Calculations on LaNdO2Te (I4mm) with DFT-HSE06 (remark: 4f levels left out) yield a computed band gap of 2.5 eV.